HfTi₅C₃ in C2/m, Sc_Hf, 1 in 4 by r2SCAN -> energy of substitution 0.4 eV
PdPtAg₇ in P-6 by PET-OMAD-S (machine-learned potential) -> ΔEf 0.0 eV/atom
InAl₂As₂Sb in I-4m2 by SevenNet-l3i5 (machine-learned potential) -> ΔEf -0.3 eV/atom
AuAg in P-3m1, (10-11) slab, 9.6 Å film by r2SCAN -> mean distance to the closest neighbouring atom 2.851 angstrom, slab thickness d between the centres of the outermost atoms 8.433 angstrom, shortest interatomic distance 2.835 angstrom
HfTiAsP in P-6m2, Si_As (next to 6 Hf), 25% Si by r2SCAN -> unit-cell parameter a 3.633 angstrom, length of lattice vector c 12.23 angstrom, ⟨dNN⟩ (dopant site, 6-fold coordination) 2.705 angstrom, relative change in volume per atom 0.010 %
ScBiO₃ in P2₁/c by PBEsol -> ΔEf -2.4 eV/atom
MgNb₃O₈ in Cm, Cl_O (site 2 of 8), 4.17% Cl by HSE06 (remark: doubtful: the cells may differ in a second way, such as a distortion that only some of them made, so their differences needn't come from the stated change) -> density of states N(E) averaged over approximately EF ± 0.4 eV 0.077 states/eV per atom
NaAgIn₂Te₄ in I-42m by PET-OMat-S (machine-learned potential) -> lowest optical phonon frequency at Γ (imaginary shown as negative) 30.48 cm^-1
MgMnSe₂ in P-4m2 by WC -> calculated band gap 0.8 eV
Al₃N₂P in Cmc2₁ by MACE-MPA-0 (machine-learned potential) -> V/N 13 Å3/atom
NaBiTi₂O₆ in P4mm, V_Ti⁰, 40-atom cell by r2SCAN (remark: doubtful) -> largest displacement of a host atom 1.703 angstrom
La5Ru3Al2 in I213, Mn substituting for Ru, 1 in 12 by PBEsol (remark: doubtful) -> total spin moment ms of the cell 0.057 μ_B, largest atomic spin magnetic moment 0.572 μ_B